DFT results

Q: What does LDA give for a neutral Te vacancy (site 5 of 10) in Ge4Bi3InTe10 (Pm) (36-atom cell, from the pure elements) (remark: doubtful: it includes the strain energy of another functional's geometry)?
A: The formation energy is 1.61 eV.

Q: What does HSE06 give for a neutral Sn vacancy defect (14-fold site) in martensitic NbCo<sub>2</sub>Sn (32-atom cell, from the pure elements) (remark: doubtful: it includes the strain energy of another functional's geometry)?
A: The formation energy is 2.66 eV.

Q: What does HSE06 give for a neutral Hf vacancy defect in HfWSi (Pnma) (24-atom cell, from the pure elements) (remark: doubtful: it includes the strain energy of another functional's geometry)?
A: The formation energy is 4.16 eV.

Task: estimate the TM result for a neutral Hg-on-S antisite defect in HgZn<sub>3</sub>STe<sub>3</sub> (P3m1) (32-atom cell, from the pure elements) (remark: doubtful: it includes the strain energy of another functional's geometry).
Answer: formation energy 2.94 eV

Q: What does HSE06+D3(BJ) give for a neutral Te vacancy in Zr3SSe4Te (P3m1) (36-atom cell, from the pure elements) (remark: doubtful: it includes the strain energy of another functional's geometry)?
A: The formation energy is 3.58 eV.

Task: estimate the HSE06 result for a neutral W-on-Mo antisite defect (site 4 of 4) in W<sub>5</sub>Mo<sub>7</sub> (P2/m) (24-atom cell, Mo-rich) (remark: doubtful: it includes the strain energy of another functional's geometry).
Answer: formation energy 0.00 eV

Q: What does HSE06 give for a neutral Mo vacancy defect (14-fold site) in TaMo (P4/nmm) (32-atom cell, Ta-rich) (remark: doubtful: it includes the strain energy of another functional's geometry)?
A: The formation energy is 4.07 eV.

Q: What does SCAN give for a neutral O vacancy defect in RaPdO<sub>2</sub> (Cmcm) (32-atom cell, from the pure elements) (remark: doubtful: it includes the strain energy of another functional's geometry)?
A: The formation energy is 2.98 eV.